Computed values

Crystal & Symmetry & System & Method & Remark & Result \\
\hline
PtCaSi & Pnma & (010) surface, 8.7 Å thick & rev-vdW-DF2 & - & electronic DOS in a window of about ±0.2 eV centered on the Fermi energy 0.482 states/eV per atom \\
Al2Hf6N & Fm-3m & point defect V(N)^0, 36-atom simulation cell & HSE06 & - & electronic DOS in a window of about ±0.4 eV centered on the Fermi energy 0.605 states/eV per atom \\
Mg2BaSi2 & I4/mmm & (100) surface, 13.8 Å thick & LDA & - & electronic DOS in a window of about ±0.2 eV centered on the Fermi energy 0.380 states/eV per atom \\
CdAuKS2 & P2/c & - & r2SCAN+rVV10 & - & reciprocal of the direction-averaged inverse hole effective mass 0.909 m_e \\
Sn7In6 & R-3m & (10-11) surface, 10.9 Å thick & r2SCAN & doubtful: it includes the strain energy of another functional's geometry & surface energy per unit area 0.25 J m⁻² \\
PtRu6 & C2/m & (100) surface, 13.3 Å thick & HSE06 & doubtful: it includes the strain energy of another functional's geometry & surface energy per unit area 2.95 J m⁻² \\
Rh20CrV3 & Fmm2 & - & r2SCAN & - & crystallographic density D_x 11.61 g/cm3; mean distance to the closest neighbouring atom 2.640 Å; unit-cell parameter a 8.563 Å; b-axis lattice constant 16.18 Å; c lattice constant 9.342 Å; average nearest-neighbor distance around Cr (CN = 12) 2.662 Å \\
Bi2RuNaO6 & P2_1/c & (001) surface, 16.0 Å thick & HISS & not the ground state; doubtful: this k-mesh is coarse for a metal & conduction band minimum below the vacuum level 3.56 eV \\